Simulation summary

## ZrSn2S6 (space group R-3)
vdW-DF results
lowest optical phonon at the zone centre (negative if imaginary): -53.10 cm⁻¹